Computed values

compound; case; theory; ²⁷Al nuclear quadrupole coupling constant (NQCC) [MHz]; local spin population from Voronoi analysis [electrons]
wurtzite aluminium nitride; Al-on-N antisite, charge +1, spin 3/2, about C3v symmetry, nucleus: Al with 4 Al at 2.37 to 2.39 Å, part of the defect and with the most spin; PBEsol on HSE06 geometries; -3.01; 1.112